At the r²SCAN+rVV10 level, Sc$_{2}$WTe$_{5}$ in P1, #1 shows a density of 6.66 g/cm³, an energy above competing phases of 48 meV/atom, a cohesive energy of 4.56 eV/atom and a states at Fermi level of 0.27 per eV per atom. At the DFT (r2SCAN) level, Zr$_{2}$WN$_{4}$ in P-3c1, #165 shows a density of 8.22 g/cm³ and a cohesive energy of 6.82 eV/atom. According to DFT (r2SCAN), TaW$_{2}$N$_{5}$ in C2/m, #12 has a density of 10.93 g/cm³, an energy above competing phases of 144 meV/atom, a cohesive energy of 6.61 eV/atom and a states at Fermi level of 0.23 per eV per atom. At the r²SCAN+rVV10 level, anti-PbO-type cobalt(II) selenide shows a density of 6.19 g/cm³, an energy above competing phases of 104 meV/atom, a cohesive energy of 4.02 eV/atom and a states at Fermi level of 0.74 per eV per atom. In the lab, CoSe (B8, P63/mmc) shows a density of 7.647 g/cm³. In the lab, CoSe (P63/mmc) shows a cohesive energy of 721 kJ/mol (heats of formation). According to r²SCAN+rVV10, LiCaAs in Pnma, #62 has a density of 3.34 g/cm³, an energy above competing phases of -85 meV/atom and a cohesive energy of 3.54 eV/atom. At the DFT (r2SCAN) level, Ga$_{3}$AlO$_{3}$ in P6$_{3}$/mmc, #194 shows a density of 5.68 g/cm³, an energy above competing phases of 223 meV/atom, a cohesive energy of 4.66 eV/atom and a states at Fermi level of 0.11 per eV per atom. According to r²SCAN+rVV10, Pb3SnTe4 in P4/mmm has a density of 7.73 g/cm³, an energy above competing phases of 5 meV/atom and a cohesive energy of 3.28 eV/atom. According to r²SCAN+rVV10, Ta2CO7 in P-1 has a density of 6.61 g/cm³, an energy above competing phases of 33 meV/atom and a cohesive energy of 7.01 eV/atom. At the DFT (r2SCAN) level, Tm5ZrMnCo9Si2 in P63mc shows a density of 9.59 g/cm³, an energy above competing phases of 52 meV/atom and a states at Fermi level of 0.46 per eV per atom. At the DFT (r2SCAN) level, CaLaNi10 in P6/mmm shows a density of 7.74 g/cm³, an energy above competing phases of -3 meV/atom, a cohesive energy of 4.54 eV/atom and a states at Fermi level of 0.76 per eV per atom. According to DFT (r2SCAN), PdGaAlO5 in Pnnm has a density of 4.77 g/cm³ and a cohesive energy of 4.87 eV/atom. According to r²SCAN+rVV10, Sc$_{3}$AlTe$_{6}$ in Cm, #8 (without spin polarization) has a density of 5.03 g/cm³ and a cohesive energy of 4.36 eV/atom. At the DFT (r2SCAN) level, NaMoRe2O6 in P-1 shows a density of 7.62 g/cm³, an energy above competing phases of 57 meV/atom and a cohesive energy of 5.67 eV/atom. According to DFT (r2SCAN), KOsBeH$_{7}$ in P2$_{1}$, #4 has a density of 3.60 g/cm³, an energy above competing phases of -65 meV/atom and a cohesive energy of 3.16 eV/atom. According to DFT (r2SCAN), Zn$_{2}$WO$_{5}$ in I4$_{1}$/amd, #141 has a density of 6.13 g/cm³, an energy above competing phases of 193 meV/atom and a cohesive energy of 4.96 eV/atom. At the r²SCAN+rVV10 level, RuRhInSb$_{4}$ in P2$_{1}$/c, #14 shows a density of 8.54 g/cm³, an energy above competing phases of 89 meV/atom, a cohesive energy of 4.04 eV/atom and a states at Fermi level of 0.32 per eV per atom. At the DFT (r2SCAN) level, ScAg$_{2}$Sn in P3m1, #156 shows a density of 7.69 g/cm³, an energy above competing phases of 21 meV/atom, a cohesive energy of 3.61 eV/atom and a states at Fermi level of 0.24 per eV per atom. At the DFT (r2SCAN) level, MoSi$_{3}$ in P-1, #2 shows a density of 4.97 g/cm³, an energy above competing phases of 134 meV/atom, a cohesive energy of 5.13 eV/atom and a states at Fermi level of 0.13 per eV per atom. At the r²SCAN+U level, Na$_{3}$CoO(CO$_{3}$)$_{2}$ in P-1, #2 shows a density of 2.84 g/cm³ and an energy above competing phases of 176 meV/atom. At the DFT (r2SCAN) level, NaCuHfS$_{3}$ in Cmcm, #63 shows a density of 5.18 g/cm³, an energy above competing phases of 7 meV/atom and a cohesive energy of 4.76 eV/atom. According to DFT (r2SCAN), Ta3W in P4/mmm has a density of 17.33 g/cm³, an energy above competing phases of 16 meV/atom, a cohesive energy of 8.01 eV/atom and a states at Fermi level of 1.02 per eV per atom. At the r²SCAN+rVV10 level, YMnAsTe in Pmmn shows a density of 5.77 g/cm³, an energy above competing phases of 43 meV/atom and a cohesive energy of 4.50 eV/atom. At the DFT (r2SCAN) level, Y$_{2}$CuHfO$_{6}$ in Ibca, #73 shows a density of 6.49 g/cm³, an energy above competing phases of 106 meV/atom and a cohesive energy of 6.70 eV/atom. At the r²SCAN+rVV10 level, BiTa$_{2}$S$_{7}$ in Pm, #6 shows a density of 6.02 g/cm³, an energy above competing phases of 68 meV/atom, a cohesive energy of 4.88 eV/atom and a states at Fermi level of 0.14 per eV per atom. At the DFT (r2SCAN) level, LiSm$_{2}$YTe$_{5}$ in C2/m, #12 shows a density of 5.69 g/cm³ and an energy above competing phases of 0 meV/atom. At the r²SCAN+U level, MgCrF$_{7}$ in Imma, #74 shows a density of 2.81 g/cm³ and an energy above competing phases of 25 meV/atom. According to DFT (r2SCAN), Mn$_{5}$Ir$_{3}$ in Pbam, #55 has a density of 12.80 g/cm³, an energy above competing phases of 2 meV/atom, a cohesive energy of 5.10 eV/atom and a states at Fermi level of 0.42 per eV per atom. At the DFT (r2SCAN) level, AlB$_{3}$N$_{4}$ in P-43m, #215 shows a density of 3.44 g/cm³, an energy above competing phases of 357 meV/atom and a cohesive energy of 6.25 eV/atom. At the r²SCAN+rVV10 level, MgAl2Se4 in I-4 shows a density of 3.72 g/cm³, an energy above competing phases of -20 meV/atom and a cohesive energy of 4.03 eV/atom. According to DFT (r2SCAN), Cd$_{2}$BeO$_{3}$ in Pmc2$_{1}$, #26 has a density of 7.01 g/cm³, an energy above competing phases of 46 meV/atom and a cohesive energy of 4.19 eV/atom. At the DFT (r2SCAN) level, MnCo$_{2}$B in Amm2, #38 shows a density of 7.53 g/cm³, an energy above competing phases of 188 meV/atom, a cohesive energy of 4.81 eV/atom and a states at Fermi level of 0.33 per eV per atom. At the DFT (r2SCAN) level, Na$_{2}$HgZnBr$_{4}$ in I-42m, #121 shows a density of 3.92 g/cm³, an energy above competing phases of 105 meV/atom and a cohesive energy of 2.37 eV/atom.